Simulation summary

Calculations on the F-In pair (F$_{\mathrm{O}}$–In$_{\mathrm{Hf}}$) in monoclinic HfO$_2$ (O site type: 3 × Hf at mean 2.08 Å, spin polarization 1 μB at q = +1 and 0 μB at q = 0) with HSE06 hybrid DFT (remark: such energies were too low in their lab check) yield a vertical emission energy if radiative (electron capture at charge +1) of 4.12 eV.